Simulation summary

compound & space group & method & remark & magnetization M [μB per atom] \\
\hline
Sr3AgHBrF3 & Imm2 & HSEsol & - & 0.0 \\
rhombohedral Nd$_{6}$WO$_{12}$ & R$\bar{3}$, No. 148 & r²SCAN & 4f moments left out & 0.0 \\
TaFeCo4 & P4/mmm & r²SCAN & the magnetic order is undecided & 1.7 \\
A15 Nb$_{3}$Si & Pm$\bar{3}$n, No. 223 & r²SCAN & - & 0.0 \\
orthorhombic Ni$_{2}$ZnGa & Pmm2, No. 25 & r²SCAN & - & 0.0 \\
hexagonal AgZn$_{3}$ & P6$_{3}$/mmc, No. 194 & r²SCAN & - & 0.0 \\
monoclinic TlPbCo$_{2}$GeO$_{4}$(PO$_{4}$) & P2$_{1}$, No. 4 & r²SCAN+U & - & 0.0 \\
orthorhombic MgNi$_{3}$B$_{2}$ & Cccm, No. 66 & r²SCAN & - & 0.0 \\
tetragonal Mg$_{14}$CdZnO$_{16}$ & P4/mmm, No. 123 & r²SCAN & - & 0.0 \\
tetragonal Ba$_{4}$Pd$_{2}$Ge & I$\bar{4}$2d, No. 122 & r²SCAN & - & 0.0 \\
Li2PdH4 & I4/mmm & r²SCAN+rVV10 & - & 0.0 \\
KTaTe3 & Pnma & r²SCAN & - & 0.0 \\
cubic La$_{6}$In$_{2}$B & Fm$\bar{3}$m, No. 225 & r²SCAN & - & 0.2 \\
tetragonal BeAl$_{2}$SiN$_{4}$ & I$\bar{4}$2m, No. 121 & r²SCAN & - & 0.0 \\
SrGe8O2 & P-3m1 & HSE06 & - & 0.0 \\
Zn3Be2S5 & I-4m2 & HSE06 & - & 0.0 \\
cubic KBa$_{3}$Ca$_{12}$Nb$_{16}$O$_{48}$ & Fm$\bar{3}$, No. 202 & r²SCAN & - & 0.0 \\
hexagonal HfTiAlB$_{6}$ & P$\bar{6}$m2, No. 187 & r²SCAN+rVV10 & - & 0.0 \\
tetragonal Mg$_{4}$Ag$_{3}$ & I4/mmm, No. 139 & r²SCAN & - & 0.0 \\
monoclinic Cs$_{2}$YReN$_{4}$ & P2$_{1}$/m, No. 11 & r²SCAN & - & 0.0 \\
monoclinic YMoN$_{3}$ & C2/c, No. 15 & r²SCAN & - & 0.0 \\
rhombohedral MgPd$_{3}$O$_{7}$ & R$\bar{3}$, No. 148 & r²SCAN & - & 0.0 \\
tetragonal Bi$_{2}$OS$_{2}$ & P4/nmm, No. 129 & HSE06+D3 & - & 0.0 \\
monoclinic Ba$_{2}$MgSb$_{2}$O$_{8}$ & C2/m, No. 12 & r²SCAN & - & 0.0 \\